[PBEsol ΔSCF on r²SCAN+rVV10 geometries] distorted cubic TaN(100) without adsorbates, S atom (bonded to H and C, and to Ta of the surface) of intact adsorbed EtSH, surface coverage 0.65 nm⁻² (remark: its lab check passed, but had no case like this; the thin slab distorts; the surface is metastable, as it has a lower form; the slab is probably too thin, so it may be 0.4 eV off): S 2p3/2 BE (vs. EF, one-point calibration to experiment) = 164.18 eV
[HSE] rutile SnO2 (P42/mnm), vacancy of Sn, charge -3, spin 1/2, about C1 symmetry, nucleus: Sn with 6 O at 1.94 to 2.10 Å, 4.74 Å from the atom with the most spin: spin density integrated over the atom's Voronoi cell = 0.000 electrons
[r²SCAN] chlorine at the coincidence boundary joining the (110) planes of molybdenum and body-centred cubic tantalum, most favourable solute site, one atom per 0.63 nm² of interface, 9:8 surface-cell matching, twisted by 19.5°, Ta lattice strained 1.1% and 1.1% (remark: an idealized interface, with no sites tried inside the Ta; an atom of the conductor has entered the other material): closest Cl-Mo separation at the solute atom = 2.51 angstrom, closest Cl-Ta separation at the solute atom = 2.53 angstrom, Bader charge of the chlorine solute = -1.01 e, V_Voronoi of the Cl solute = 15.3 Å3
[HSE] an O vacancy in amorphous InGaZnO4 of low density (5.53 g/cm³), mean over 3 sites with 3 In + 1 Ga around the O site (remark: a learned potential made the glass; not checked against measurements): Ea,min (single vacancy hop, q = +2) = 0.61 eV
[HSE06 ΔSCF on r²SCAN+rVV10 geometries] α-cristobalite SiO2(101) with 4.9 single silanols per nm², C atom (in C7H13N2Zr; bonded to 3 H and N; one of 2 alike) of the adsorbed product of the step O-Zr(C5H5)(NMe2)2* + NH3 → O-Zr(C5H5)(NH2)(NMe2)* + HNMe2 (earlier: ZrCp(NMe2)3 binds at O-H and loses NMe2 as HNMe2), coverage 0.61 per nm² (remark: its lab check passed, but had no case like this; the product may have lower forms): binding energy Eb of the carbon 1s level with respect to the vacuum level of the surface without adsorbates (calibrated to one measured line) = 291.30 eV
[RPBE//r²SCAN+rVV10] HBr-dosed m-HfO2(-111), initially clean, at an uptake of 3.1 HBr nm⁻², removal of one surface atom as H2O(g), surface area of 1.31 nm² per cell (remark: not checked against measurements; a rebuilt layer, which a real surface needn't reach; an upper bound): E_removal (easiest site found, any ligands from the surface) = 0.78 eV
[optB88-vdW//rev-vdW-DF2] reaction Ni(CH2CHCH2)(Cp)* → Ni(CH2CHCH2)* + (Cp)* on Ni-terminated δ-Ni2Si(100) (axes b < a < c) (remark: this method puts whole depositions too far uphill): ΔrE for separately adsorbed species = -0.08 eV
[B3LYP-D4/C-PCM] first TS of Si-N bond scission by the HF2⁻ ion in aqueous solution (Si(NHSiH3)2F-NHSiH3 cluster model of silicon nitride), 3 further explicit waters, etchant at 1 mol/L, associative path; at this point: Si-F forms: r(Si–N_leaving) = 1.729 angstrom, imaginary frequency magnitude = 65 cm-1, forming Si–F bond distance = 2.534 angstrom, angle of the bond being formed to the leaving-group bond = 81 °
[r²SCAN+rVV10] polar orthorhombic (Pca21) ZrO2 with Ti on 6.25% of the cation sites, (001) film at 0% biaxial strain, one quasi-random Zr30Ti2O64 cell, single domain, axis 1 the long one and 3 along the polarization as counted from fluorite: clamped-ion piezoelectric stress constant e33 = 0.67 C m⁻², ionic contribution to the piezoelectric coefficient e33 = -2.84 C m⁻², C33 (clamped-ion) = 426 GPa
[ωB97M-V//PBE0-D3(BJ)] gas-phase reaction Al(NH2)2(NMe2) → Al(NH2)2 + NMe2 (remark: not checked against measurements): bond dissociation enthalpy, ΔH_298 = 395.5 kJ mol⁻¹, Gibbs free energy change of the reaction at 298 K and 1 bar = 342 kJ mol⁻¹, Gibbs free energy change of the reaction at 500 K and 1 bar = 305 kJ mol⁻¹, Gibbs free energy change of the reaction at 700 K and 1 bar = 269 kJ mol⁻¹
[HSE06-D3(BJ)//r²SCAN+rVV10 with a ωB97M-V cluster correction] H/Si0.5Ge0.5(100)-(2×1) at a coverage of one H on each dimer atom, etch step (*Ge)2(*GeH)SiH + H(g) → (*Ge)(*GeH)SiH2 + *Ge• (H• breaking the Si-Ge back bond, from the Si side), at a site with one Si that starts bonded to H at 1.49, Ge at 2.38, Ge at 2.39 and Ge at 2.45 Å, whose 2.39 Å bond breaks, 1.22 nm² cell (remark: not checked against measurements; one random arrangement of the alloy): reaction energy ΔEr (product relative to isolated reactants) = -1.23 eV
[HSE06 on r²SCAN geometries] amorphous In-Ga-O with In:Ga = 3:1, O atom (of a hydroxyl; neighbours In at 2.17 Å (which has 6 O), Ga at 2.17 Å (6 O), In at 2.34 Å (5 O); H at 0.979 Å; 0.98 Å from the defect) at an O vacancy holding two H (charge +2; as one H on metal and a hydroxyl; the missing O was bonded to 3 In; nearest metals In at 1.8 Å, In at 2.2 Å, In at 2.3 Å, In at 3.7 Å and In at 3.7 Å) (remark: such values missed their lab check; a learned potential made the glass): ¹⁷O quadrupole coupling constant (C_Q) = -5.14 MHz, electric-field-gradient (EFG) asymmetry η = 0.16
[r²SCAN+rVV10] 5-fold site on the GaF3(01-12) surface, reaction Ga* + 3 F* + HI(g) → Ga vacancy + GaF2I(g) + HF(g) at a top Ga atom (originally bonded to 5 F), surface area of 2.01 nm² per cell (remark: this method missed its lab check on which materials etch): overall ΔE per removed atom = 4.11 eV
[r²SCAN-D4//ωB97X-D3(BJ)] gas-phase bond fission of MoCl2(NH2) yielding MoCl(NH2) + Cl (remark: not checked against measurements): bond cleavage energy at 0 K = 4.25 eV
[DD-r²SCAN] A-type La2O3, interstitial H atom complexed with an interstitial H atom, global-minimum configuration found for each charge state (remark: the pair may not be bound; not checked against measurements): trace of the relaxation volume tensor for q = -2, EF at the VBM = 6.8 Å3, ΔV_rel (q = -2, EF = EC) = 5.8 Å3, slope of defect formation energy vs. (001) biaxial tensile strain, charge state -2, Fermi level at VBM = -200 meV/%, strain sensitivity of the defect formation energy under [100] uniaxial tensile stress, signed minimum over orientations (q = -2, Fermi level at VBM) = -43 meV/%, strain coefficient of the formation energy (tension positive) for uniaxial loading along [100] with free lateral relaxation, most positive over orientations, charge -2, Fermi level at EV = -29 meV/%
[r²SCAN+rVV10] non-crystalline Si3N4 with 4.3 surface NH2 and 4.3 surface NH per square nanometer, bis(acetylacetonato)dioxomolybdenum adsorbed, A = 2.33 nm² per cell (remark: one patch of a glass that a learned potential made; the slab has a lower form): shortest distance from the molecule's O to the surface's H = 2.16 angstrom, Bader net charge of the adsorbate = -0.04 e
[PW6B95-D3(BJ)//ωB97X-D3(BJ)] gas-phase ligand exchange Rh(acac)(cod) + BH3 → RhH(cod) + BH2OC(CH3)(CHC(CH3)(O)), acac: acetylacetonate, cod: 1,5-cyclooctadiene (remark: not checked against measurements): ΔH of reaction at 298 K = -5.3 kJ mol⁻¹
[LAK ΔSCF on r²SCAN geometries] amorphous In-Zn-O with In:Zn = 1:5, O atom (of a hydroxyl; neighbours Zn at 1.99 Å (which has 4 O), Zn at 2.00 Å (4 O), Zn at 2.08 Å (4 O); H at 0.977 Å; 0.98 Å from the defect) at interstitial H (charge +1; as a hydroxyl; nearest metals Zn at 2.5 Å, Zn at 2.5 Å, Zn at 2.5 Å, Zn at 2.6 Å and Zn at 2.7 Å) (remark: a learned potential made the glass; without the cell's charged background, about 0.2 eV higher per unit of positive charge): O 1s core-level binding energy shift relative to the O average in the defect-free film = 2.08 eV
[ωB97M-V/SMD//B3LYP-D4] Si–C bond cleavage by aqueous F⁻ in the low-k organosilicate cluster model Si(OSiH3)(OH)2-CH3, 3 additional explicit water molecules, 1 M etchant, associative mechanism (remark: this method missed its lab check): Gibbs free energy of the reactant complex relative to the separated reactants at 25 °C = 20.1 kJ mol⁻¹, G(TS1) − G(separated reactants) for Si–F formation at 25 °C = 57.0 kJ mol⁻¹, G(adduct intermediate) − G(separated reactants) at 25 °C = 42.3 kJ mol⁻¹, ΔG‡(TS2) with respect to the separated reactants for Si–C scission with H transfer at 25 °C = 164.2 kJ mol⁻¹, G(product complex) − G(separated reactants) at 25 °C = -63.4 kJ mol⁻¹
[r²SCAN] amorphous Al2O3 with one added Sb atom, charge 0 e, most stable site in each amorphous cell, cell-averaged (remark: not checked against measurements; a learned potential made the glass): formation energy with μ_Sb = E(bulk Sb) = 3.40 eV, solution energy relative to a free antimony atom = 0.86 eV
[r²SCAN] amorphous In-Zn-O with In:Zn = 1:2, O atom (bonded to 1 In and 3 Zn; 3.23 Å from the defect) at an O vacancy (charge 0; the missing O was bonded to 2 In and 2 Zn; nearest metals Zn at 1.7 Å, In at 1.8 Å, In at 2.1 Å, Zn at 2.9 Å and Zn at 3.5 Å) (remark: such values missed their lab check; a learned potential made the glass; it may ionize in a larger cell): ¹⁷O quadrupole coupling constant (C_Q) = 1.58 MHz, electric-field-gradient (EFG) asymmetry η = 0.53
[HSE06 on r²SCAN geometries] 3C-SiC:In (F-43m, [In] = 1.8×10²¹ cm⁻³, 3.7% of C sites), periodic charge-neutral doping, pristine r2SCAN lattice constants, SOC not included (remark: not checked against measurements): rms hole–impurity matrix element times supercell volume at momentum transfer 0.83 Å⁻¹, 0.26 eV from the band edge = 26 eV Å³
[r²SCAN] Σ3 (110)‖(114)[1-10] asymmetric tilt grain boundary in CsCl-type IrAl (remark: not checked against measurements): GBE = 1.293 J/m2, ΔV/A = 0.47 angstrom
[HSE] quartz-type GeO2, missing O atom, charge +1, spin 1/2, about C1 symmetry, nucleus: Ge with 4 O at 1.74 to 1.75 Å, 3.18 Å from the atom with the most spin (remark: this charge is never the stable one; the isotropic part lacks core polarization): germanium-73 hyperfine tensor eigenvalue closest to zero = -23.4 MHz, intermediate-magnitude principal value of the ⁷³Ge hyperfine tensor = -23.5 MHz, principal component of A(⁷³Ge) with the largest absolute value = -26.9 MHz